Cd₂O₄Pb (#55) | PBEsol | mean density of states in a window of roughly ±0.4 eV centred on EF: 0.322 states/eV per atom | G_VRH: 38.96 GPa | VRH Young's modulus: 106.4 GPa | VRH Poisson's ratio: 0.365 | isotropic aggregate VP: 4.575 km s⁻¹ | S-wave velocity of the polycrystalline material: 2.110 km s⁻¹
IrSn4 (P3121) | optB88-vdW | mean density of states in a window of roughly ±0.4 eV centred on EF: 0.278 states/eV per atom